First-principles data

1. a-HfO2 between two TiN(001) contacts, Ti atom (bonded to 1 O at 2.05 Å and 5 N at 2.08 to 2.12 Å; bonded to the added O; 2.1 Å into the electrode from the electrode's outer plane) at O on N's site (in the electrode's outer plane) in a stack: PBEsol ΔSCF on r²SCAN geometries (remark: atoms' shifts narrowly missed their lab check; one small model of the interface; the stack has a lower, rebuilt form) defect-induced shift in the Ti 2p binding energy of the same atom 0.14 eV, Ti 2p ΔBE, initial-state part (with defect minus without, same atom) 0.20 eV, final-state contribution to the Ti 2p core-level shift relative to the same atom without the defect -0.06 eV